## Pt4Ge3Sb2Te3 (space group P-1, #2)
r2SCAN+rVV10 results
shear elastic modulus: 66 GPa
Young's modulus: 168 GPa

## Sc2B2N (space group R-3m, #166)
DFT-PBEsol results
mean atomic volume: 10.3 Å3/atom

## Co2VO4 (space group P41)
r2SCAN+U results
density ρ: 5.23 g cm⁻³
formation energy with respect to competing phases: -13 meV atom⁻¹

## Ti3Pt2CuO (space group Fd-3m, #227)
DFT (r2SCAN) results
magnetic moment per atom: 0.00 μB per atom

## ZnP2N4 (space group I-4, #82), temperature: 300
hybrid DFT (HSE06) results
lattice thermal conductivity along the most conductive direction at 300 K from the Boltzmann transport equation with HSE06: 39.31 W m⁻¹ K⁻¹
average isotopically pure lattice thermal conductivity at 300 K (BTE, HSE06): 36.35 W m⁻¹ K⁻¹
4ph share of the total scattering rate of heat-carrying phonons at 300 K (HSE06 phonon BTE): 4.0 %
HSE06 BTE mean free path Λ50 at 50% thermal conductivity accumulation at 300 K: 343.0 nm
lattice thermal conductivity κa at 300 K (Boltzmann transport, HSE06 hybrid functional): 32.81 W m⁻¹ K⁻¹
lattice thermal conductivity κb at 300 K from HSE06 BTE calculations: 32.81 W m⁻¹ K⁻¹

## LaBO3 (space group P2_1/m, #11)
a learned potential, Reuss's bound at 300 K, on a structure that the potential relaxed and DFT didn't results
Reuss-averaged bulk modulus BR at 300 K (ML potential): 100.5 GPa

## Cu3TaTe4 (space group P-43m, #215), temperature: 600, bands: hse06, carriers: holes, doping: 19
strained cells' stresses (r2SCAN) results
P-wave modulus (AMSET input): 65 GPa

## Sm8Bi3O9 (space group I-4m2, #119)
DFT (r2SCAN) results
polarised reflectance contrast ΔR at 633 nm: 41 points
color coordinate difference a* − b*: 42